Simulation summary

| Crystal | Symmetry | System | Theory | Remark | Result |
|---|---|---|---|---|---|
| gas-phase ion-pair formation e⁻ + Te(OH)(OMe) → Te(OMe)⁺ + OH⁻ + e⁻ | - | - | ωB97M-V//ωB97X-D3(BJ) | not checked against measurements | 0 K thermochemical threshold energy 9.47 eV |
| hydroxylated monoclinic ZrO2(-111), with 4.5 bridging OH per nm² | - | MoCl5 adsorbed on a full inhibitor layer of acetylacetone (enol) (bound by Hacac + OH* → C5H7O2* + H2O; 3.0 per nm²), 1.33 nm² cell | optB88-vdW//r²SCAN+rVV10 | not checked against measurements; includes a rearrangement of the surface; the adsorbed precursor is ionized, so this holds only at about one per cell | molecular adsorption energy (negative if bound) -0.79 eV |
| wurtzite AlN | P63mc | vacancy of N next to interstitial H, charge -1, spin 1/2, about C1 symmetry, nucleus: Al with 3 N at 1.90 to 1.94 Å, 3.07 Å from the atom with the most spin | PBEsol on HSE06 geometries | the isotropic part lacks core polarization | ²⁷Al isotropic hyperfine coupling constant 194 MHz; ²⁷Al anisotropic hyperfine constant b (A∥ = a + 2b) 14.3 MHz |
| gas-phase dissociative ionization e⁻ + YH(NHMe)2 → Y(NHMe)2⁺ + H + 2 e⁻ | - | - | B2GP-PLYP-D3(BJ)//ωB97X-D3(BJ) | not checked against measurements | 0 K thermochemical threshold energy 8.23 eV |
| β-Si3N4 | P63/m, #176 | O replacing N paired with C replacing Si (ON–CSi), S = 1/2 center of charge -2 and roughly C1 symmetry, on the N site coordinated by 3 Si at 1.74 Å on average | r²SCAN on HSE06 geometries | - | N↑ − N↓ summed over all C atoms 0.70 electrons; N↑ − N↓ summed over all N atoms 0.18 electrons; N↑ − N↓ summed over all O atoms 0.03 electrons; N↑ − N↓ summed over all Si atoms 0.09 electrons |
| SiO2 on Si0.75Ge0.25(001) pseudomorphic to Si | - | O atom (bonded to 2 Si at 1.61 Å with an angle of 149°; 3.2 Å from the defect's centre; 0.8 Å into the amorphous SiO2 from the interface) at a Si dangling bond (backed by two Si and one Ge, a model of the Pb1 centre) (charge 0; spin moment 1 μB; 1.0 Å into the Si0.75Ge0.25 from the interface) in a stack | HSE06 | one small model of the interface; the alloy is an ordered stand-in | ground-state IAO charge of O -0.91 e |
| sapphire (Al2O3) | - | Fe replacing Al (FeAl), charge 0, spin 5/2, about C3 symmetry, nucleus: O with 3 Al at 1.84 to 1.97 Å and 1 Fe at 1.92 Å, 1.92 Å from the atom with the most spin, mean of 3 alike | HSE06 | - | p-orbital spin population in the atom's PAW sphere 0.102 electrons |
| bare (100) face of W | - | one impact of a neutral 8 eV He atom, incident along the normal, on a line that passes 0.53 Å from W at the top and 1.73 Å from W 1.5 Å below the top, slab at 0 K | r²SCAN molecular dynamics | not checked against measurements; one trajectory, not a mean | kinetic energy of the reflected helium atom 7.56 eV; reflected He energy as a percentage of its incident energy 94.5 %; outgoing angle of the reflected helium atom with respect to the surface normal 45 degrees; deflection angle of the reflected He from its incoming direction 135 degrees |
| antipolar orthorhombic (Pbca) ZrO2 with Gd on 6.25% of the cation sites and compensating vacancies on 1.56% of the O sites | - | clamped to the polar phase's (111) plane at +3% biaxial strain, in its own lowest orientation, one quasi-random Zr30Gd2O63 cell | r²SCAN+rVV10 | - | mean Bader charge on Gd atoms 2.22 e; mean Bader charge on Zr atoms 2.69 e; mean Bader charge on O atoms -1.35 e |
| amorphous indium gallium zinc oxide with an atomic ratio of In:Ga:Zn = 3:1:1 | - | O atom (bonded to 4 In at 2.05 to 2.32 Å), pristine structure from quench run 1 | HSE06 on r²SCAN geometries | such values missed their lab check; a learned potential made the glass | electric quadrupole coupling constant C_Q of the O-17 nucleus 1.26 MHz |
| single gas-phase pair of neutral Tc and Ir atoms | - | lowest electronic state found, head-on collision, vs. center-of-mass energy | scalar-relativistic Hartree-Fock | not checked against measurements | minimum internuclear distance at a collision energy of 300 eV 0.957 Å; minimum internuclear distance at a collision energy of 1000 eV 0.727 Å; minimum internuclear distance at a collision energy of 3000 eV 0.533 Å |
| amorphous In-Ga-Zn oxide (In:Ga:Zn = 3:1:2) | - | O atom (bonded to 2 In and 1 Ga at 1.83 to 2.11 Å), defect-free, quenched sample 5 | LAK on r²SCAN geometries | such values missed their lab check; a learned potential made the glass | electric quadrupole coupling constant C_Q of the O-17 nucleus 4.23 MHz |